{"formula": "aminated m-HfO2(001) with 3.8 bridging NH2/nm² and 3.8 bridging OH/nm²", "case": "reaction Mo(CO)6 → Mo(CO)5* + CO, supercell area 1.06 nm², p_gas = 10 Pa", "xc": "transition-state theory on r2SCAN+rVV10", "remark": "this method missed its lab check on sticking probabilities; the slab has a lower form", "Arrhenius activation energy referenced to the adsorbed state at 250 °C [eV]": 1.28, "log10 of the first-order pre-exponential factor for reaction of the adsorbed species in s⁻¹ at 250 °C": 13.0, "log k (base 10, k in s⁻¹) for the surface reaction from the adsorbed state at 250 °C": 0.6, "log10 kr (reverse reaction, kr in s⁻¹) at 250 °C": 7.8, "log10 of the reaction probability at 250 °C": -11.2}